O at an interstitial site in amorphous In-Ga-Zn oxide (In:Ga:Zn = 3:2:1 at. ratio), where the defect of charge 0 is a peroxide species, first O coordinated to Ga at 1.88 Å and In at 2.26 Å, second to In at 2.10 and 2.24 Å by DFT-r2SCAN (remark: a learned potential made the glass; not checked against measurements, and a related check on crystals missed; a single hole may be bound too weakly; one site in one model) -> trap depth Ec − Et (0/-) 0.67 eV, trap depth Ec − Et (-/2-) 0.87 eV, trap level Et − Ev (0/-) 0.65 eV, trap level Et − Ev (-/2-) 0.45 eV
amorphous InGaZnO4 containing an O_i defect, at a site where it rests at charge 0 as a peroxide ion, with O bonded to Ga at 1.86 Å, and O bonded to Zn at 2.01 Å, In at 2.15 Å by DD-PBE0 (remark: a learned potential made the glass; not checked against measurements, and a related check on crystals missed; a single hole may be bound too weakly; one site in one model; includes a lasting rearrangement of the glass; a lower form of another sort isn't counted) -> trap depth Ec − Et (-/2-) 2.14 eV, trap level Et − Ev (-/2-) 1.37 eV